First-principles data

crystal; space group; system; functional; result
Ba2IrO5; Pnma; temperature: 600; Boltzmann equation in r²SCAN; "mean ratio of phonon line width to phonon frequency at 600 K (DFT-BTE, r2SCAN) 7.05 %; fractional contribution of intermode tunnelling to κph at T = 600 K from the phonon Boltzmann equation in r2SCAN 41.71 %"
ordered MgTe0.75S0.25; P-4m2; temperature: 600; Boltzmann equation in r²SCAN+rVV10; mean ratio of phonon line width to phonon frequency at 600 K (DFT-BTE, r2SCAN) 2.58 %